{"compound": "La6C2N", "space_group": "C2/m", "method": "PET-OMAD-S (machine-learned potential)", "VRH shear modulus G [GPa]": 14.77, "Young's modulus (Voigt–Reuss–Hill average) [GPa]": 40.60, "ν (Hill average)": 0.375, "speed of sound (longitudinal, polycrystalline) [km s⁻¹]": 3.424, "speed of sound (shear waves, polycrystal) [km s⁻¹]": 1.532, "Debye temperature derived from elastic moduli [K]": 174.7}